{"compound": "Ni2CuAl", "space_group": "I4/mmm", "method": "r2SCAN", "abs. cross section per particle volume (small sphere in water, 400–700 nm) [μm²/μm³]": 22, "abs. cross section per particle volume (small sphere in water, 700–1350 nm) [μm²/μm³]": 4.8}
{"compound": "tetragonal La₄SnAs₂", "space_group": "I-42d, no. 122", "method": "r2SCAN+rVV10", "product of resistivity and electron mean free path along the least favourable axis [×10⁻¹⁶ Ω m²]": 36.5, "transport spin polarisation [%]": 0.0}